Computed values

1. Al$_{2}$O$_{3}$ in P$\bar{4}$m2: SevenNet-l3i5 (machine-learned potential) lowest optical phonon frequency at Γ (imaginary shown as negative) -247.7 cm^-1
2. 1T-TaSe$_{2}$, -2% (0001) biaxial strain: r²SCAN+rVV10 lowest optical phonon frequency at Γ (imaginary shown as negative) 153.6 cm^-1
3. C15 Laves phase BaPd$_{2}$ in Fd$\bar{3}$m: GGA-PBE lowest optical phonon frequency at Γ (imaginary shown as negative) 83.48 cm^-1
4. β-tin Ge in I4$_{1}$/amd: vdW-DF-cx lowest optical phonon frequency at Γ (imaginary shown as negative) 52.83 cm^-1